Compound; Space group; Case; Theory; Remark; Result
Ca4Mg3; R-3; neutral Ca vacancy (next to 2 Ca and 6 Mg), 28-atom cell; MS2; -; electronic density of states near the Fermi level (within about 0.4 eV) 0.858 states/eV per atom
tetragonal Hf2Nb2CN3; P4/mmm, #123; neutral hafnium monovacancy (next to 2 C and 4 N), 32-atom supercell; r²SCAN+rVV10+SOC; -; electronic density of states near the Fermi level (within about 0.4 eV) 0.285 states/eV per atom
tetragonal Zr4In2N; I4_1/amd, #141; zirconium-site tantalum (14-fold site), on 1 of 16 sublattice sites; TM; -; electronic density of states near the Fermi level (within about 0.4 eV) 0.611 states/eV per atom
hexagonal V4GaC3; P6_3/mmc, #194; -; optB88-vdW; -; electronic density of states near the Fermi level (within about 0.4 eV) 0.439 states/eV per atom
rhombohedral Hf2Zr2MoC5; R3m, #160; neutral hafnium monovacancy (site 1 of 2), 30-atom supercell; rev-vdW-DF2; doubtful: the cells may differ in a second way, such as a distortion that only some of them made, so their differences needn't come from the stated change; electronic density of states near the Fermi level (within about 0.4 eV) 0.366 states/eV per atom
1T-SiTe2; -; silicon-site titanium, on 1 of 9 sublattice sites; rev-vdW-DF2; -; electronic density of states near the Fermi level (within about 0.4 eV) 0.540 states/eV per atom
trigonal Zr6RhAs2; P31m, #157; neutral zirconium monovacancy (14-fold site), 27-atom supercell; DFT (r2SCAN); -; electronic density of states near the Fermi level (within about 0.4 eV) 0.759 states/eV per atom
trigonal Co9Ag7; P3m1, #156; -; SCAN+rVV10; -; "electronic density of states near the Fermi level (within about 0.4 eV) 0.658 states/eV per atom; spin polarization near the Fermi level -60.17 %; maximum atom-resolved spin moment 2.047 μ_B"
orthorhombic TiMo3Te8; Pmm2, #25; neutral tellurium monovacancy (site 2 of 4), 24-atom supercell; DFT (r2SCAN); -; electronic density of states near the Fermi level (within about 0.4 eV) 0.512 states/eV per atom
orthorhombic TiCuAl; Amm2, #38; -; GAM; -; "electronic density of states near the Fermi level (within about 0.4 eV) 0.951 states/eV per atom; spin polarization near the Fermi level -1.62 %; maximum atom-resolved spin moment 0.681 μ_B"
tetragonal Pt5AlSi; P4/mmm, #123; neutral silicon monovacancy, 28-atom supercell; DFT-PBEsol; -; electronic density of states near the Fermi level (within about 0.4 eV) 0.645 states/eV per atom
AuAl; P-6m2; In substituting for Al, 8.33% In; WC; -; electronic density of states near the Fermi level (within about 0.4 eV) 0.273 states/eV per atom
CsCl-type PdAl; -; palladium-site hafnium, dopant: Hf, 12.5%; DFT-PBEsol; -; electronic density of states near the Fermi level (within about 0.4 eV) 0.329 states/eV per atom
hexagonal Ta9Co2S6; P-62m, #189; cobalt-site nickel, on 1 of 4 sublattice sites; r²SCAN+rVV10; -; electronic density of states near the Fermi level (within about 0.4 eV) 0.481 states/eV per atom
cubic In4Sn4BiSb3; P-43m, #215; -; r²SCAN+D3(BJ); doubtful; electronic density of states near the Fermi level (within about 0.4 eV) 0.334 states/eV per atom
tetragonal YGa2Sb; P4/mmm, #123; antimony-site tin, on 1 of 8 sublattice sites; DFT (r2SCAN); -; electronic density of states near the Fermi level (within about 0.4 eV) 0.356 states/eV per atom
TaVSi; P-62m; neutral H interstitial, 27-atom cell; hybrid DFT (HSE06); -; "electronic density of states near the Fermi level (within about 0.4 eV) 0.220 states/eV per atom; spin polarization near the Fermi level -29.28 %; cell spin magnetic moment 11.52 μ_B; maximum atom-resolved spin moment 1.514 μ_B"
ScNi6P4; P-6m2; -; DFT (LDA); -; electronic density of states near the Fermi level (within about 0.4 eV) 0.524 states/eV per atom
MgRuNi2C; P4/mmm; Co substituting for Ru, 1 in 6; r²SCAN+rVV10; doubtful: the average over energy may be far from the value at the Fermi level itself, and can even change the other way; electronic density of states near the Fermi level (within about 0.4 eV) 0.411 states/eV per atom
rock-salt ScSe; Fm-3m, #225; scandium-site molybdenum, on 1 of 16 sublattice sites; DFT (LDA); -; electronic density of states near the Fermi level (within about 0.4 eV) 0.639 states/eV per atom
monoclinic V6B3C; C2/m, #12; -; DFT (r2SCAN); -; "electronic density of states near the Fermi level (within about 0.4 eV) 0.479 states/eV per atom; mixing energy relative to V3C2 and V3B2 in the Cmcm structure -77.74 meV atom⁻¹"
tetragonal CrCo2Zn2; I4/mmm, #139; neutral hydrogen in an interstitial position, 25-atom supercell; r²SCAN+rVV10; -; electronic density of states near the Fermi level (within about 0.4 eV) 0.636 states/eV per atom
tetragonal ScCoFeSi2; I-4m2, #119; -; DFT-PBEsol; -; electronic density of states near the Fermi level (within about 0.4 eV) 0.650 states/eV per atom
orthorhombic La2CoPt3Ge4; C222, #21; platinum-site gold (4-fold site), on 1 of 9 sublattice sites; DFT (r2SCAN); -; "electronic density of states near the Fermi level (within about 0.4 eV) 0.479 states/eV per atom; spin polarization near the Fermi level -8.44 %; cell spin magnetic moment 4.557 μ_B; maximum atom-resolved spin moment 1.645 μ_B"
VNi2Al3; P4/mmm; -; DFT-PBEsol; -; electronic density of states near the Fermi level (within about 0.4 eV) 0.519 states/eV per atom
rhombohedral Ba6Mg7; R-3m, #166; magnesium-site lead (3-fold site), on 1 of 14 sublattice sites; DFT (r2SCAN); -; electronic density of states near the Fermi level (within about 0.4 eV) 0.964 states/eV per atom
hexagonal MoN; P6_3/mmc, #194; nitrogen-site oxygen, dopant: O, 25%; WC; -; electronic density of states near the Fermi level (within about 0.4 eV) 0.594 states/eV per atom
hexagonal Ti2Nb2GaC3; P6_3/mmc, #194; titanium-site zirconium, dopant: Zr, 8.33%; BEEF-vdW; -; electronic density of states near the Fermi level (within about 0.4 eV) 0.459 states/eV per atom
hexagonal CaPt3PdB; P6/mmm, #191; -; TM; -; electronic density of states near the Fermi level (within about 0.4 eV) 0.445 states/eV per atom
CoNiGe4; Fmmm; neutral Ni vacancy, 24-atom cell; r²SCAN+rVV10; -; electronic density of states near the Fermi level (within about 0.4 eV) 0.378 states/eV per atom
HfSnS2Te2; P3m1; -; rev-vdW-DF2; -; electronic density of states near the Fermi level (within about 0.4 eV) 0.347 states/eV per atom
Tl4In3GaC6; Pm; -; DFT (r2SCAN); -; electronic density of states near the Fermi level (within about 0.4 eV) 0.117 states/eV per atom